DFT results

rVV10 gives SnIn4S7 in #164 a lowest optical phonon at the zone centre (negative if imaginary) of -95.77 cm⁻¹.